r2SCAN+rVV10 on rev-vdW-DF2 geometries run on pristine (110) facet of Ta, ordered monolayer of the thiol C7H8S (R-SH → RS* + ½ H2, R = benzyl), 3.72 molecules per nm², 2 per cell (remark: not checked against measurements) finished: φ (uncoated substrate) = 5.01 eV
DD-r2SCAN run on sapphire (Al2O3), Nb_Al defect, net spin 2 μB at charge 0 and 3 μB at charge -1 finished: acceptor ionization energy (0/−1) = 7.17 eV, trap depth Ec − Et (0/−1) = 2.98 eV
RPBE//rev-vdW-DF2 run on reaction Co(acac)3* → Co(acac)2* + acac* on Si-terminated CoSi2(111) precovered with 4.0 Si per nm², 1.49 nm² cell, acac: acetylacetonate (remark: DFT didn't follow the whole path; it binds differently on the clean surface; the clean surface's cell may differ in width; the clean surface's value is doubtful) finished: ETS(covered) − ETS(clean), both relative to the gas phase = -0.93 eV
DD-r2SCAN run on GaN, V_N–As_N pair, net spin 1 μB at charge +2 and 0 μB at charge +1 (remark: one charge is never the lowest (negative U); such values missed their lab check) finished: classical (Franck-Condon) emission energy for radiative electron capture at charge +2 = 2.15 eV, vertical electron photoionization energy of the defect in charge state +1 = 3.63 eV, classical (Franck-Condon) emission energy for radiative hole capture at charge +1 = 0.06 eV, Franck-Condon photoionization energy for hole release from charge +2 = 1.54 eV
PBEsol run on β-Si3N4(0001) covered with NH2 (6.0 nm⁻²) and NH (6.0 nm⁻²), band of the N-H stretch of hydrogen-bonded NH bonded to two Si (one mode per cell) at the reacting site after the step N-H* + HfI4 → N-HfI3* + HI, 1.5 nm² cell (remark: such values missed their lab check in r2SCAN+rVV10; the product may have lower forms) finished: wave number (harmonic) = 2779 cm^-1
rev-vdW-DF2//r2SCAN+rVV10 run on α-PdCl2 (110) surface, ligand transfer Cl* + Zn(C2H5)2 → C2H5* + ZnCl(C2H5), which hands C2H5 to a top Pd atom (originally bonded to 4 Cl), 1.55 nm² cell (remark: not checked against measurements) finished: adsorption energy of the reactant in the initial state, negative when bound = -0.57 eV, overall reaction energy, separated reactants to separated products = -0.24 eV, E(adsorbed products) − E(separated reactants) = -0.97 eV, E_des(product) = 0.73 eV
rev-vdW-DF2 run on CH2 adsorbed on Mo(110) already carrying 12.5 CO adsorbates per square nanometre, 1.12 nm² cell (remark: this method missed its lab check on clean surfaces) finished: formation energy (reference species: CH4(g), H2(g)) = 0.97 eV, change in E_ads with respect to the pristine surface (positive = less strongly bound) = 0.73 eV
PBEsol run on individual Al atom on an uncovered TaC(100) substrate, unreacted with the surface (remark: the same calculation in r2SCAN+rVV10 missed its lab check) finished: Eb = E_slab + E_atom − E_slab+atom = 3.38 eV
LDA run on tetragonal (P42/nmc) ZrO2 with Se on 3.12% of the anion sites, stress-free, Zr32O62Se2 cell (remark: the same calculation in r2SCAN+rVV10 missed its lab check; the tetragonal cell is distorted, and is tetragonal only on average) finished: ΔE relative to the polar Pca2_1 phase = 21.8 meV per formula unit
rev-vdW-DF2 run on the reaction cyclo[C(CHCH2)CHCHCHCH]* + O* → cyclo[C(CHCH)CHCHCHCH]* + OH* on Rh(100) finished: C-H bond length in the transition state (breaking bond) = 1.34 Å, H-O bond length in the transition state (forming bond) = 1.40 Å, modulus of the imaginary harmonic frequency of the transition structure on a rigid slab = 1383 cm^-1, q_Bader(ads) at the TS = -0.99 e, ZPE correction to the forward barrier = -0.19 eV
HSE06 on r2SCAN geometries run on amorphous InGaZnO4, Ga atom (bonded to 4 O; 3.62 Å from the defect) at an O vacancy holding one H (charge -1; as H on metal; the missing O was bonded to 3 In and 1 Zn; nearest metals In at 1.7 Å, Zn at 1.7 Å, In at 2.1 Å, In at 2.5 Å and Ga at 3.6 Å) (remark: such values missed their lab check; a learned potential made the glass; it may ionize in a larger cell; metals trap two of the electrons, and in HSE06 such forms are almost never as stable as charge +1) finished: ⁷¹Ga C_Q = -14.3 MHz
LAK on r2SCAN geometries run on non-crystalline In–Ga–Zn oxide with [In]:[Ga]:[Zn] = 1:4:1, O atom (bonded to 2 Ga and 2 Zn; 2.55 Å from the defect) at interstitial H (charge +1; as a hydroxyl; nearest metals Ga at 2.3 Å, Ga at 2.4 Å, Zn at 2.5 Å, Zn at 2.6 Å and Ga at 3.1 Å) (remark: such values missed their lab check; a learned potential made the glass) finished: nuclear quadrupole coupling constant C_Q of ¹⁷O = 1.60 MHz